Task: estimate the DFT (r2SCAN) result for a Na_Ta center in Ta2C in #164.
Answer: Na magnetic moment 0 Bohr magnetons, V_rel 2.7 Å^3, d_min(Na-C) 2.35 Å and d_min(Na-Ta) 2.98 Å